formula & space group & system & functional & remark & result \\
\hline
Sc$_2$TeO$_6$ (01$\bar{1}$1) surface & P321 & - & DFT (r2SCAN) & may be polar & surface energy per unit area 1.4 J m⁻² \\
FeCo$_2$B & Pnma & Re as a dilute alloying solute & DFT (r2SCAN) & - & E$_{sol}$(Re) 0.15 eV; enthalpy of solution of Re at saturation 0.39 eV; misfit volume of Re 3.8 Å3 \\
PbIn$_2$S$_4$ & C2/m & - & a search for surface states (r²SCAN) & a narrow gap among heavy atoms, without spin-orbit coupling & calculated extent of unoccupied surface states into the band gap 0.00 eV; calculated extension of filled surface states into the gap from the valence band edge 0.00 eV; calculated energy range of the band gap covered by surface states 0.00 eV \\
InTe3 & P21/m & - & DFT (r2SCAN) & - & average volume per atom 32 Å³/atom \\
MnTa$_2$O$_6$ & P4$_2$/mnm & - & DFT (r2SCAN) & - & largest atomic magnetic moment 4.13 μB; net magnetization 0.00 T; E(lowest non-FM order) − E(FM) -9 meV per magnetic atom \\
Co$_2$AlO$_4$ & Imma & - & DFT (r2SCAN) & - & crystal density 5.28 g/cm³; formation energy with respect to competing phases 0 meV per atom; atomization energy per atom 5.53 eV per atom \\
D019 Mn3Ga & P63/mmc & (10-10) surface & DFT (r2SCAN) & - & surface energy per unit area 1.3 J m⁻² \\
Tb$_4$ZnSi$_3$ & Imm2 & spin-paired calculation & DFT (r2SCAN) & - & crystal density 7.26 g/cm³; total density of states (TDOS) at E$_F$ 0.463 per eV per atom \\